Computed values

Q: What does PBE give for rhombohedral CdTe₂Zn (R3m)?
A: The calculated density is 5.526 g/cm^3, the mean NN distance is 2.719 angstrom, the a-axis length is 4.506 angstrom, the unit-cell parameter c is 22.20 angstrom and the average distance from the Te site to its 4 nearest neighbors is 2.766 angstrom.

Task: estimate the EAM (force field) result for MgAg2 (Immm) (-0.75% uniaxial strain along [001]) (remark: doubtful: it relaxed to a cell whose proportions differ from the given one's by over 8%).
Answer: strain energy Es 0.080 meV/atom and applied uniaxial stress (σ > 0 for tension) -0.172 GPa